Simulation summary

Q: What does r²SCAN + SOC give for Cs3Na2I3Cl2 (space group No. 139)?
A: The r2SCAN gap with SOC is 4.04 eV.

Q: What does r²SCAN + SOC give for Fr2LiAs (space group Cmcm)?
A: The r2SCAN gap with SOC is 0.84 eV.

Task: estimate the r²SCAN + SOC result for LiSrLaS3 (space group No. 62).
Answer: r2SCAN gap with SOC 2.30 eV

Task: estimate the r²SCAN + SOC result for Cs2CdSnI6 (space group No. 225).
Answer: r2SCAN gap with SOC 0.72 eV

Task: estimate the r²SCAN + SOC result for Cs5TaO4F2 (space group Amm2).
Answer: r2SCAN gap with SOC 4.25 eV

Task: estimate the r²SCAN + SOC result for Li2SrTiS4 (space group No. 121).
Answer: r2SCAN gap with SOC 2.18 eV

Q: What does r²SCAN + SOC give for SnGe4O9 (space group No. 5)?
A: The r2SCAN gap with SOC is 3.81 eV.

Q: What does r²SCAN + SOC give for C17H16N4 (space group No. 7)?
A: The r2SCAN gap with SOC is 1.33 eV.